Task: estimate the DFT-r2SCAN result for helium in an interstitial position in wolfram [Pm-3n] (most stable site, He next to 4 W).
Answer: Bader charge on He -0.20 e and volume of the He atom's Bader basin 3.4 Å^3